{"compound": "α-cristobalite SiO2(101) with 4.9 single silanols per nm²", "system": "surface O atom (bonded to Si, and to Mo of the adsorbate; 0.1 Å above the adsorbate-free surface's top heavy atom) beside the adsorbed product of the step O-MoOCl3* + NH3 → O-MoOCl2(NH2)* + HCl (earlier: MoOCl4 binds at O-H and loses Cl as HCl), coverage 0.61 per nm²", "method": "PBEsol ΔSCF on r²SCAN+rVV10 geometries", "remark": "its lab check passed, but had no case like this; the product may have lower forms", "O 1s core-electron binding energy (CEBE) from the adsorbate-free substrate's vacuum level on a scale anchored to one measured line [eV]": 537.35, "XPS chemical shift of O 1s from the substrate component [eV]": -0.59}
{"compound": "gaseous ZnC7H16O in the saturated vapor over solid Zn4(OCH2tBu)4(Et)4", "system": "molecular crystal, space group P42/n, 2 formula units per primitive cell", "method": "r²SCAN+rVV10//rev-vdW-DF2", "remark": "the same calculation in rev-vdW-DF2 missed its lab check on differences between like compounds; melting and decomposition are ignored; a very soft mode may overstate the entropy and pressure", "mole fraction x at the 1 Torr vapor-pressure temperature": 0.29}
{"compound": "gaseous IrF5", "system": "10 Pa in 100 Pa of N2", "method": "unimolecular rate theory on CCSD(T)//PBE0-D3(BJ)", "remark": "the same calculation in ωB97M-V missed its lab check on main-group rates", "log10 of the upper limit to the total single-step unimolecular decomposition rate in s⁻¹ at 100 °C": -7.1, "log10 of the upper limit to the total single-step unimolecular decomposition rate in s⁻¹ at 200 °C": -2.7, "log10 of the upper limit to the total single-step unimolecular decomposition rate in s⁻¹ at 300 °C": -0.1, "log10 of the upper limit to the total single-step unimolecular decomposition rate in s⁻¹ at 400 °C": 1.7, "temperature at which the upper bound on the total single-step unimolecular decomposition rate constant reaches 0.01 s⁻¹ [°C]": 225}
{"compound": "the gas-phase oxygen transfer MoCp2 + N2O → MoOCp2 + N2", "method": "ωB97M-V//ωB97X-D3(BJ)", "remark": "this method missed its lab check on activation energies; spin-contaminated", "ΔH‡(298 K) relative to separated reactants on the singlet surface [kJ mol⁻¹]": -38.3}
{"compound": "hafnium orthosilicate (HfSiO4)", "space_group": "No. 141", "system": "complex of an O vacancy defect and interstitial H, charge 0, spin 1/2, about Cs symmetry, nucleus: O with 1 Si at 1.62 Å and 2 Hf at 2.10 to 2.25 Å, 5.74 Å from the atom with the most spin", "method": "r²SCAN on HSE06 geometries", "remark": "this charge is never the stable one", "¹⁷O quadrupole coupling constant [MHz]": -2.79, "∫(ρ↑ − ρ↓) dV over the atom's Voronoi cell [electrons]": 0.012}
{"compound": "gas-phase dissociation Ge(NMe2)2⁺ → Ge(NMe2)⁺ + NMe2", "method": "ωB97M-V//ωB97X-D3(BJ)", "remark": "not checked against measurements", "E_diss at 0 K [eV]": 1.92}
{"compound": "amorphous In-Ga-Zn-O (In:Ga:Zn = 1:1:2)", "system": "Ga atom (bonded to 4 O at 1.83 to 1.88 Å), defect-free, quenched sample 5", "method": "HSE06 on r²SCAN geometries", "remark": "such values missed their lab check; a learned potential made the glass", "C_Q (e²qQ/h) of ⁷¹Ga [MHz]": -9.6}
{"compound": "wz-AlN:Mg,Ta with 25% Mg and 12.5% Ta as percentages of all cation sites", "system": "(0001) film at 0% biaxial strain, one quasi-random Al30Mg12Ta6N48 cell", "method": "r2SCAN", "remark": "not checked against measurements", "ε⊥^S (static, E ⊥ c)": 8.89, "c-axis static dielectric constant, strain-clamped": 11.18}
{"compound": "amorphous hydrogenated silicon nitride (SiN:H) with 20 atomic percent hydrogen (simulation cell Si44N62H26)", "system": "one Kr atom, at one cell's lowest site, centred 2.15 Å from the nearest atom of the undisturbed glass, closest contact Kr to H 2.34 Å, at rest", "method": "r²SCAN+rVV10", "remark": "the glass is a bond-switching model", "ω_harm of the guest (highest mode, fixed host) [cm-1]": 130, "rigid-host harmonic frequency ω of guest mode 2 (in descending order of frequency) [cm-1]": 120, "harmonic vibrational frequency of the guest's 3rd highest mode with the glass atoms frozen [cm-1]": 60}
{"compound": "conversion of Y(OH)2(OY(OH)2(H2O))(H2O) into YF(OH)2(H2O) and Y(OH)3(H2O) by reaction with HF in water", "system": "undissociated molecules at 1 mol/L in pure water, no explicit solvent", "method": "PBE0-D3(BJ)/SMD//B3LYP-D4", "remark": "checked against only a few measurements; the continuum hydrates HF too weakly", "ΔrG(25 °C) [kJ mol⁻¹]": -22.9}
{"compound": "the reaction Ta(Cp)* → Ta* + (Cp)* on Si-terminated TaSi2(10-12)", "method": "r²SCAN+rVV10//rev-vdW-DF2", "remark": "the same calculation in rev-vdW-DF2 missed its lab check; the saddle has no imaginary mode on a rigid slab; DFT didn't follow the whole path; the top lies below the separated reactants or products", "ETS − EIS, with the adsorbed reactant as initial state [eV]": 2.45}
{"compound": "Sr-doped rutile TiO2 with 1 Sr replacing Ti and 2 interstitial H per 16 formula units", "system": "lowest arrangement found, stress-free, space group P1, the ideal rutile cell's axes a ≤ b", "method": "LDA", "remark": "not checked against measurements; the rutile cell can't hold a distortion that may lower it; undoped rutile TiO2 comes out much too soft; includes local shifts around the defects", "average polar displacement of Ti along a [angstrom]": 0.001, "mean Ti polar displacement along the b axis [angstrom]": 0.030, "mean polar off-centring of titanium along the c axis [angstrom]": 0.002, "ionic polarisation using formal charges [μC/cm2]": 7.2}
{"compound": "gaseous OsS2", "system": "name: osmium disulfide", "method": "r²SCAN-D4//ωB97X-D3(BJ)", "remark": "the singlet is spin-contaminated, so the true gap is probably about twice this", "electronic energy of the singlet state with respect to the triplet state [eV]": 0.18}
{"compound": "two H sitting in one O vacancy of amorphous In-Zn oxide having In:Zn = 1:2", "method": "DD-PBE0", "remark": "a learned potential made the glass; not checked against measurements; a larger cell would probably lower r2SCAN's barrier at some sites", "σ over sites of the lowest single-step Ea (2 M–H → H2, q = 0) [eV]": 0.26, "s.d. among sites of the barrier for the easiest single hop taking two metal-bound hydrogen atoms to one metal-bound hydrogen atom and an OH group (defect charge 0) [eV]": 0.35}
{"compound": "SiCl2 on Si-terminated TiSi(210) (b < c < a setting)", "method": "RPBE//rev-vdW-DF2", "remark": "the same calculation in rev-vdW-DF2 missed its lab check on binding energies", "ΔG of adsorption at 200 °C and a pressure of 10 Pa, harmonic adsorbate model [eV]": -0.16, "ΔG of adsorption at 300 °C and a pressure of 10 Pa, harmonic adsorbate model [eV]": 0.10, "ΔG of adsorption at 400 °C and a pressure of 10 Pa, harmonic adsorbate model [eV]": 0.36}
{"compound": "4H-silicon carbide", "space_group": "No. 186", "system": "complex of a B substitutional on C and a B substitutional on C, 4H polytype, charge -1, spin 1/2, on the quasi-cubic site of C and the quasi-cubic site of C, about Cs symmetry, nucleus: C with 4 Si at 1.88 to 1.91 Å, 3.1 Å from the atom with the most spin, mean of 2 alike", "method": "r²SCAN on HSE06 geometries", "remark": "in a test radical the isotropic part was over 25% off the all-electron value", "isotropic HFCC for ¹³C [MHz]": 20.4, "¹³C anisotropic hyperfine parameter b (A∥ = a + 2b) [MHz]": 5.08}